Simulation summary

NH3 adsorbed on Mo(110) already carrying 2.9 (CH3)3CN adsorbates per square nanometre, simulation cell of 1.75 nm² in the surface plane
functional: rev-vdW-DF2
shortest bond from adsorbate N to surface Mo: 2.31 Å
N-H bond length within the adsorbate: 1.02 Å